compound & space group & case & method & result & measured \\
\hline
tetragonal RbPb2Cl5 & I4/mcm & - & r2SCAN+rVV10 & net magnetic moment μ 0.00 Bohr magnetons per atom & - \\
tetragonal Ba2Mn4GeP3 & P4/mmm & - & r2SCAN & maximum local moment m_max 3.75 μB; Js 0.00 T; magnitude of the spin polarisation P at the Fermi energy 0.0 %; energy of the lowest non-ferromagnetic order relative to the ferromagnetic state -357 meV per magnetic atom & - \\
RbFeZnP2 & Cccm & transition: Néel & r2SCAN fit to orders & Curie-Weiss temperature from energy mapping -1328 K; magnon bandwidth from energy mapping 414 meV; spin-wave velocity (total-energy mapping) 163.9 km s⁻¹ & - \\
tetragonal lithium borohydride & P4_2/nmc & - & a fit to the RPA's screening (on r2SCAN's bands) & inverse range of the dielectric screening 1.24 Å⁻¹ & - \\
triclinic C4S4F6 & P-1 & - & r2SCAN+D4 & average volume per atom 16.1 Å^3/atom & - \\
monoclinic MgZn8P6 & C2/m & nonmagnetic calculation & r2SCAN & mass density 4.67 g/cm³; cohesive energy of the solid 2.51 eV atom⁻¹ & - \\
trigonal NaMn2AsSe & P3m1 & - & r2SCAN & average volume per atom 22.1 Å^3/atom & - \\
Ti3Pt4Sb4 & Amm2 & - & r2SCAN & formation energy -0.85 eV atom⁻¹ & - \\
tetragonal CaCuN & P4_2/mmc & - & r2SCANh & net magnetic moment μ 0.00 Bohr magnetons per atom & - \\
CsAsTeO6 & P4122 & - & HSE06 & calculated min. direct gap 2.03 eV & - \\
monoclinic PO2Cl3 & P2_1 & - & r2SCAN & net magnetic moment μ 0.00 Bohr magnetons per atom & - \\
cubic Cs3CeF6 & Fm-3m & - & r2SCAN & maximum local moment m_max 0.93 μB; Js 0.04 T; energy of the lowest non-ferromagnetic order relative to the ferromagnetic state 0.0 meV per magnetic atom & - \\
orthorhombic Cs4PbSBr4 & Pmm2 & - & r2SCAN+rVV10 & net magnetic moment μ 0.00 Bohr magnetons per atom & - \\
cubic HfAuAl & F-43m & - & r2SCAN & average volume per atom 20.2 Å^3/atom & - \\
trigonal thallium bismuth selenide & P-3m1 & - & r2SCAN+rVV10 & average volume per atom 30.1 Å^3/atom & - \\
orthorhombic CuFeO(AsO4) & Pnnm & - & r2SCAN & average volume per atom 13.3 Å^3/atom & - \\
orthorhombic Cs5S2Cl & P2_12_12_1 & - & HSE06, on r2SCAN's cells & derivative of the HSE06 energy gap with respect to ln V -3.25 eV; HSE06 gap pressure coefficient ∂Eg/∂p 286.5 meV per GPa & - \\
rhombohedral Cs3AsBr3Cl3 & R3c & - & r2SCAN+rVV10 & mass density 3.46 g/cm³; cohesive energy of the solid 2.98 eV atom⁻¹ & - \\
tetragonal aluminum phosphate & I-4 & - & r2SCAN & bulk elastic modulus 21 GPa & AlPO4 (phase not stated): bulk modulus = 36 GPa \\
Rb2SmScTe4 & R-3m & - & r2SCAN+rVV10 & average volume per atom 36.0 Å^3/atom & - \\
hexagonal Nb3Ni3SiB2 & P-62m & - & r2SCAN & mass density 7.87 g/cm³; formation energy ΔEcp relative to the most competing phases 100 meV per atom; cohesive energy of the solid 6.17 eV atom⁻¹; total density of states (TDOS) at EF 0.35 per eV per atom & - \\
tetragonal CsGa3As2Se2 & I-4m2 & - & r2SCAN+rVV10 & net magnetic moment μ 0.00 Bohr magnetons per atom & - \\
monoclinic Ac2O2(NO3)I & Pc & nonmagnetic calculation & r2SCAN+rVV10 & formation energy -2.29 eV atom⁻¹ & - \\
tetragonal Cs2Cu2ZrTe4 & P4_2/mcm & nonmagnetic calculation & PBE & mass density 5.26 g/cm³; cohesive energy of the solid 3.47 eV atom⁻¹ & - \\
monoclinic NaTiF5 & P2_1/m & - & r2SCAN+rVV10 & formation energy ΔEcp relative to the most competing phases 55 meV per atom & - \\
Ba2CrOsO6 & P-3m1 & - & r2SCAN+U & formation energy -2.46 eV atom⁻¹ & - \\
half-Heusler MnNiAs & - & - & r2SCAN & net magnetic moment μ 1.34 Bohr magnetons per atom & - \\
orthorhombic KGd2CrS5 & Cmcm & - & PBE & average volume per atom 23.3 Å^3/atom & - \\
CsLiMg2Bi2 & P4/nmm & - & HSEsol & calculated min. direct gap 1.27 eV; mass density 5.39 g/cm³; formation energy ΔEcp relative to the most competing phases 8 meV per atom & - \\
trigonal NiCoSe2 & P-3m1 & - & PBE & formation energy -0.18 eV atom⁻¹ & - \\
tetragonal RhIn2 & P4/mmm & - & r2SCAN & mass density 8.71 g/cm³; cohesive energy of the solid 3.84 eV atom⁻¹; total density of states (TDOS) at EF 0.455 per eV per atom & - \\
tetragonal Rb2SeCl2F4 & I4/mmm & - & r2SCAN & formation energy -2.02 eV atom⁻¹ & - \\